[r²SCAN+rVV10] Si(100)-(2×1), with one H on each dimer atom, carrying the product of Ru(dmbd)(CO)3 → Ru(dmbd)(CO)2* + CO, reaction Ru(dmbd)(CO)2* + H2 → Ru(dmbd)(CO)(H2)* + CO, supercell area of 1.18 nm² (remark: other bonds change too): length of the new Ru-H bond in the product = 1.82 Å
[r²SCAN+rVV10] amorphous WO3 with 4.1 OH per nm² (a model of tungsten's native oxide), carrying the product of Ru(PhEt)(Et-chd) → Ru(PhEt)* + Et-chd, reaction Ru(PhEt)* + H2 → Ru(H2)* + PhEt, supercell area of 1.46 nm² (remark: one patch of a glass that a learned potential made; the precursor's own reaction is doubtful): length of the new Ru-H bond in the product = 1.68 Å